First-principles data

When an ordered monolayer of the phosphonic acid C6H7O3P (R-PO(OH)2 → RPO3* + H2, R = phenyl) on bare Ta(110) is calculated with rev-vdW-DF2 (remark: this kind of calculation missed its lab check), the packing density with the lowest energy per molecule (out of 3.72, 4.35 and 5.21) is 3.72 molecules/nm².
We ran rev-vdW-DF2 on an ordered monolayer of the thiol C18H38S (R-SH → RS* + ½ H2, R = octadecyl) on bare Cu(110) surface (remark: this kind of calculation missed its lab check; without the metal adatoms that real thiolates bind) and found that its packing density with the lowest energy per molecule (out of 3.72, 4.46 and 5.58) is 4.46 molecules/nm².
When an ordered monolayer of the carboxylic acid C12H24O2 (R-COOH → RCOO* + ½ H2, R = undecyl) on bare Pt(111) surface is calculated with optB88-vdW on rev-vdW-DF2 geometries (remark: this kind of calculation missed its lab check), the packing density with the lowest energy per molecule (out of 3.75, 4.28 and 5) is 5.00 molecules/nm².
When an ordered monolayer of the amine C12H27N (R-NH2 → RNH2*, R = dodecyl) on bare tetragonal SrTiO3(001), SrO-ended is calculated with BEEF-vdW on rev-vdW-DF2 geometries (remark: this kind of calculation missed its lab check), the packing density with the lowest energy per molecule (out of 3.3 and 4.95) is 4.95 molecules/nm².
When an ordered monolayer of the alkene C14H28 (Si-H* + R-CH=CH2 → Si-CH2CH2R*, R = dodecyl) on hydrogen-terminated silicon (110) surface with a single hydrogen atom on every outermost silicon atom is calculated with r²SCAN+rVV10 on rev-vdW-DF2 geometries (remark: this kind of calculation missed its lab check), the packing density with the lowest energy per molecule (out of 3.19 and 4.79) is 4.79 molecules/nm².
When an ordered monolayer of the carboxylic acid C9H18O2 (R-COOH → RCOO* + ½ H2, R = octyl) on bare Nb(110) surface is calculated with rev-vdW-DF2 (remark: this kind of calculation missed its lab check; at one density or more, a carboxylate has bent over, and binds through its carbon too), the packing density with the lowest energy per molecule (out of 3.72, 4.34 and 5.21) is 3.72 molecules/nm².
When an ordered monolayer of the phosphonic acid C7H9O3P (R-PO(OH)2 → RPO3H* + H*, R = benzyl, H* on a surface anion) on bare α-Al2O3(0001) is calculated with optB88-vdW on rev-vdW-DF2 geometries (remark: this kind of calculation missed its lab check; at one density or more, protons moved, so the layer isn't quite the equation's product; at one density or more, the molecules pull a cation off the surface, and may etch it; at one density or more, includes a rearrangement of the surface), the packing density with the lowest energy per molecule (out of 2.56, 3.41 and 5.11) is 2.56 molecules/nm².
When an ordered monolayer of the silanetriol C6H8O3Si (O-H* + R-Si(OH)3 → O-Si(OH)2R* + H2O, R = phenyl) on 4H-SiC(0001), with one OH on each top Si atom is calculated with BEEF-vdW on rev-vdW-DF2 geometries (remark: this kind of calculation missed its lab check; on the hexagonally stacked one of this polytype's two terraces; the silanes aren't cross-linked), the packing density with the lowest energy per molecule (out of 3.49, 4.07 and 4.88) is 3.49 molecules/nm².
When an ordered monolayer of the alkene C14H28 (C-H* + R-CH=CH2 → C-CH2CH2R*, R = dodecyl) on H-passivated diamond(111) surface, with every outermost C atom capped by one H is calculated with optB88-vdW on rev-vdW-DF2 geometries (remark: this kind of calculation missed its lab check), the packing density with the lowest energy per molecule (out of 3.65, 4.56 and 5.21) is 4.56 molecules/nm².
We ran r²SCAN+rVV10 on rev-vdW-DF2 geometries on an ordered monolayer of the sulfonic acid C8H18O3S (R-SO3H → RSO3* + H*, R = octyl, H* on a surface anion) on bare m-ZrO2(001) surface (remark: this kind of calculation missed its lab check; at one density or more, includes a rearrangement of the surface) and found that its packing density with the lowest energy per molecule (out of 2.48 and 3.73) is 2.48 molecules/nm².
When an ordered monolayer of the silanetriol C10H7F17O3Si (O-H* + R-Si(OH)3 → O-Si(OH)2R* + H2O, R = 1H,1H,2H,2H-perfluorodecyl) on hydroxylated rutile SnO2(110), with 4.7 terminal OH and 4.7 bridging OH per nm² is calculated with BEEF-vdW on rev-vdW-DF2 geometries (remark: this kind of calculation missed its lab check; sensitive to the slab's thickness; the silanes aren't cross-linked), the packing density with the lowest energy per molecule (out of 2.33 and 3.11) is 3.11 molecules/nm².
We ran rev-vdW-DF2 on an ordered monolayer of the thiol C10H5F17S (R-SH → RS* + ½ H2, R = 1H,1H,2H,2H-perfluorodecyl) on bare Pd(111) surface (remark: this kind of calculation missed its lab check; r2SCAN+rVV10's magnetism here may be an artefact) and found that its packing density with the lowest energy per molecule (out of 2.54, 3.05 and 3.81) is 2.54 molecules/nm².